Formula, Symmetry, Method, Calculated energy gap [eV]
SrMg2WN4, I-42m, DFT-HSE06, 4.06
Cs₂Mg₃W₄O₁₆, I4̄2d, DFT-r2SCAN, 5.59
verneite (Na₂Ca₃Al₂F₁₄), -, r2SCAN+rVV10, 8.20
ThZrN₂S, P3m1, DFT-r2SCAN, 1.59